DFT results

- V2OH2F2 in C2/c: DFT-HSE06 maximum site-projected spin moment 1.970 μ_B
- Li3CuCl4 in R3m, neutral Li vacancy (site 3 of 3), 32-atom cell, from the pure elements: DFT-PBEsol E_f 3.1 eV
- Cu2B2SSe3 in C2, P(S), 1 in 4: PET-OMat-S (machine-learned potential) ΔE_sub 0.4 eV
- V5Al2 in C2/m: DFT-r2SCAN formation enthalpy -0.2 eV atom⁻¹